Calculated properties

We ran HSE06 on Cr migration by the interstitial mechanism in rhombohedral LaAlO3 in R-3c (path: the lowest for long-range travel, charge +2) (remark: rough, as the host's stress is far from linear; a rival form or path lies close; the supercell may bias an open shell's anisotropy; not checked against measurements) and found that its ΔP_min, lowest principal value of the transition-state elastic dipole tensor less the orientational average of the ground-state one (P > 0 for expansion) is -10.0 eV, its ΔP_2 (ΔP_1 ≤ ΔP_2 ≤ ΔP_3), principal values of the saddle-point elastic dipole minus the orientation-averaged ground-state dipole, positive = expansive is -6.4 eV and its largest eigenvalue of ΔP_ij = P_ij(saddle) − ⟨P_ij(ground state)⟩ averaged over orientations (positive for lattice expansion) is 32.8 eV.
When the etch step (*Si)(*SiH)2Si• + Br2(g) → (*Si)(*SiH)2SiBr + Br(g) (the dangling bond taking Br from Br2) on (110)-oriented silicon in which every top surface atom carries one H atom (1.25 nm² surface cell) is calculated with HSE06-D3(BJ)//r2SCAN+rVV10 with a CCSD(T) cluster correction (remark: not checked against measurements), the E_des of the gaseous product is 0.27 eV.
We ran r2SCAN+rVV10//rev-vdW-DF2 on atomic I adsorbed on Si-terminated NbSi2(10-12) precovered with 11.7 O per nm² (1.53 nm² cell) (remark: the same calculation in rev-vdW-DF2 missed its lab check on clean surfaces; the surface itself rearranges; the layer rearranges into a higher form than its reference, and a lower one may exist; the layer has a lower arrangement that the search missed; may include a further rebuilding of the surface) and found that its adsorption energy E_ads (negative = bound) is -2.07 eV and its adsorption energy difference from the bare surface (positive if weaker) is 0.82 eV.
We ran HSE06 on Mg incorporated on the Al sublattice paired with N incorporated on the O sublattice in theta-Al₂O₃ (charge +1, spin 1/2, on the O site with 3 Al at a mean 1.83 Å and the Al site with 6 O at a mean 1.93 Å, about C1 symmetry, nucleus: N with 1 O at 1.38 Å and 2 Al at 1.91 to 2.10 Å, part of the defect and with the most spin) and found that its ¹⁴N Fermi contact hyperfine constant is 30.4 MHz, its ¹⁴N dipolar HFCC A_dip (A∥ = A_iso + 2A_dip) is 37.8 MHz, its ¹⁴N quadrupole coupling constant e²qQ/h is -6.85 MHz, its electric field gradient asymmetry parameter is 0.62, its integrated spin magnetization in the atom's Voronoi volume is 0.716 electrons and its integrated s spin density inside the atomic PAW sphere is 0.020 electrons.
When 2H-MoS2 (P63/mmc) with O on 2.08% of the S sites (7.7×10²⁰ cm⁻³) (bulk layered crystal, periodic array of neutral dopants, at the undoped r2SCAN+rVV10 lattice, no spin-orbit coupling) is calculated with LAK on r2SCAN+rVV10 geometries (remark: not checked against measurements), the v_doped/v_undoped (conduction band velocity, supercell folding corrected, at the filling level for one electron per dopant) is 0.98, the Bloch spectral weight of the unfolded CB where E_F would lie if each dopant donated one electron is 85 %, the projection of the conduction band onto O atoms at the Fermi energy for one electron per dopant atom is 0.9 % and the contribution of the replaced host atom to the conduction band before doping, at the Fermi level for one electron per dopant is 0.6 %.
We ran r2SCAN+rVV10 on the etch step CF3I(g) → CF2 (on 1 Al) + F (on 1 Al) + I (on 1 Al), where the CF2 is held only through its F, with no bond from its C to the surface (CF3I breaking its C-I bond) on bare AlN(10-10) (0.93 nm² cell) and found that its ZPE(TS) − ZPE(adsorbed reactant) is -0.04 eV, its ZPE correction to the transition-state energy relative to the separated reactants is -0.03 eV and its ZPE correction to E_ads (before reaction) is 0.01 eV.
We ran r²SCAN on an O atom (bonded to 4 In; 2.80 Å from the defect) at interstitial H (charge -1; as H on metal; nearest metals In at 1.8 Å, In at 2.2 Å, In at 2.8 Å, In at 3.0 Å and In at 3.3 Å) in amorphous indium zinc oxide with an atomic In:Zn ratio of 5:1 (remark: not checked against measurements; a learned potential made the glass; the structure isn't a minimum in HSE06; usually not the lowest form at this charge; without the cell's charged background, about 0.2 eV higher per unit of positive charge; with the core hole its sign may differ) and found that its initial-state oxygen 1s core-electron binding energy minus its mean value in the film without defects is 0.03 eV and its O 1s BE shift (initial state only, same atom, defective minus pristine) is -0.20 eV.
When a surface O atom (bonded to H and Si, and to Ti of the adsorbate; donating an H bond to O; 0.1 Å above the adsorbate-free surface's top heavy atom; one of 2 alike) beside intact adsorbed TiF4 on α-quartz SiO2(0001) with 9.7 geminal silanols per nm² (coverage 0.70 per nm²) is calculated with r2SCAN+rVV10, the O-H bond distance is 0.98 Å, the O-Si bond distance is 1.65 Å, the distance from surface O to the bonded Ti atom of the adsorbate is 2.22 Å and the length of the hydrogen bond donated to oxygen, measured between H and the acceptor is 1.94 Å.
We ran detailed balance with unit sticking on optB88-vdW//rev-vdW-DF2 on Al(acac)(CH3)2 adsorbed on Al/Cu-terminated η2-CuAl(001) (axes b < c < a) (acac: acetylacetonate) (remark: the same calculation in rev-vdW-DF2 missed its lab check on binding energies) and found that its log10 of the desorption rate constant in s⁻¹ at 200 °C is -5.1, its log10 of the desorption rate constant in s⁻¹ at 300 °C is -0.7 and its log10 of the desorption rate constant in s⁻¹ at 400 °C is 2.4.
When a single Y impurity atom in fluorosilicate glass (FSG) (SiOF) with 7% F (charge q = +1, average of all cells) is calculated with r²SCAN (remark: the glass is a bond-switching model), the Bader atomic charge of Y at the migration starting point is 2.26 e, the total magnetic moment in the initial state of migration is 0.0 μ_B, the nearest-neighbor distance of Y in the initial state of migration is 1.99 Å and the strain energy of the amorphous host at the initial state of the hop is 9.31 eV.
When the gas-phase abstraction IrCl(CO)3 + SiH3 → Ir(CO)3 + SiH3Cl is calculated with transition-state theory with Eckart tunneling on PW6B95-D3(BJ)//ωB97X-D3(BJ) (remark: not checked against measurements; in ωB97M-V at 300 °C it's limited by collisions, so only an upper bound; overstated, as the saddle lies below the reactants; strong spin-orbit coupling is left out), the log₁₀ of the second-order rate constant (cm³ molecule⁻¹ s⁻¹) in the infinite-pressure limit at 100 °C is -9.4, the log₁₀ of the second-order rate constant (cm³ molecule⁻¹ s⁻¹) in the infinite-pressure limit at 200 °C is -9.3, the log₁₀ of the second-order rate constant (cm³ molecule⁻¹ s⁻¹) in the infinite-pressure limit at 300 °C is -9.4 and the log₁₀ of the second-order rate constant (cm³ molecule⁻¹ s⁻¹) in the infinite-pressure limit at 400 °C is -9.6.
We ran r2SCAN+rVV10 on NF3 adsorbed on fluorinated anatase TiO2(101), with 5.2 terminal F and 5.2 bridging F per nm² (coverage 0.86 per nm², intact) and found that its E_def,surf is 0.00 eV, its adsorbate deformation energy is 0.00 eV, its interaction energy between the distorted adsorbate and distorted surface is -0.24 eV, its nonlocal dispersion component of E_ads is -0.16 eV, its change in zero-point energy upon adsorption is 0.02 eV and its ω_max of the adsorbate (harmonic) is 1050 cm⁻¹.